Simulation summary

Re3SnSbAs5 (Fmm2, orthorhombic)
functional: r2SCAN+rVV10
ΔHf: -0.1 eV/atom

Nd3LuN4 (P4/mmm)
functional: r2SCAN
ΔHf: -1.7 eV/atom